When Ag1 Al2 Ti1 (space group I4̄m2) is calculated with DFT-PBEsol, the second-order elastic constant C13 is 81.85 GPa, the second-order elastic constant C33 is 166.0 GPa, the second-order elastic constant C44 is 51.54 GPa, the Hill-averaged Poisson ratio is 0.296, the longitudinal sound velocity vl (polycrystalline) is 5.825 km/s and the aggregate shear-wave velocity VS is 3.135 km/s.

When a neutral I vacancy (site 1 of 3) in Co1 I4 Rb2 (space group P2₁/m) (periodic cell with 28 atoms) is calculated with DFT-r2SCAN, the average nearest-neighbor outward relaxation at the defect site is 0.492 Å and the largest displacement magnitude among host-lattice atoms is 0.569 Å.

We ran OFR2 on Ir2 Mo1 Ru4 W1 (space group Amm2) and found that its electronic density of states near the Fermi level (within about 0.4 eV) is 0.713 states/eV per atom.

When the (110) surface of Nb1 Sn1 Ti2 (space group Ama2) (film thickness 4.3 Å) is calculated with DFT-r2SCAN, the electronic density of states near the Fermi level (within about 0.2 eV) is 1.206 states/eV per atom.